DFT results

CsKNa₃H₅ (Cm) / DFT-PBEsol (remark: doubtful: the cell and its end members may not have kept one structure) / energy of mixing from CsK4H5 and CsNa4H5 in the C2/m structure: 16.88 meV/atom